DFT results

the surface reaction O2(ad) → 2 O(ad) on Ir(111) with coadsorbed acetylacetonate (acac) at 1.9 nm⁻² (1.61 nm² cell, acac: acetylacetonate) was studied in rev-vdW-DF2 (remark: this method missed its lab check on clean surfaces' barriers; an adsorbed state may be short-lived; the barrier may be too high, as the path starts above the reactants' lowest state), where its activation barrier from the adsorbed reactant equals 0.34 eV.
Within r²SCAN ΔSCF on HSE06 geometries, the mean line of the regular O atoms inside the amorphous Al2O3 in a stack of amorphous Al2O3 on amorphous InGaZnO4 (remark: one small model of the interface; the band offset between the layers probably has the wrong sign) is found to have a core-level O 1s binding energy (from the valence band maximum of amorphous InGaZnO4, calibrated to one measured line) of 529.12 eV.